Simulation summary

PBE+U gives LiMn4Co3O12 (Im-3) a largest local magnetic moment (spin contribution) of 3.570 Bohr magnetons.

DFT-PBE gives orthorhombic Co1 Ge4 Sc1 Zr1 (No. 63) a largest local magnetic moment (spin contribution) of 0.000 Bohr magnetons.

PBE+U gives a 2D sheet of Bi1 Mn1 Sb1 Te4 a largest local magnetic moment (spin contribution) of 4.561 Bohr magnetons.

DFT (LDA) gives monoclinic F2 Fe1 O2 Sb1 (No. 15) (at 8 gigapascals) a largest local magnetic moment (spin contribution) of 3.803 Bohr magnetons.

PBE+U predicts that orthorhombic B1 Bi1 Mn1 O4 (No. 64) has a largest local magnetic moment (spin contribution) of 4.590 Bohr magnetons.

PBE+U predicts that hexagonal F8 Rb3 V1 (No. 186) has a largest local magnetic moment (spin contribution) of 0.000 Bohr magnetons.

DFT (LDA) predicts that super-tetragonal BFO (at 2 gigapascals) has a largest local magnetic moment (spin contribution) of 3.538 Bohr magnetons. Experimentally, BiFeO3 (R3c) at ambient pressure has an ordered moment of 3.8 μB (for Fe, approximate).

DFT-PBE predicts that cubic perovskite CaVO3 (at 6 gigapascals) (remark: doubtful) has a largest local magnetic moment (spin contribution) of 0.301 Bohr magnetons.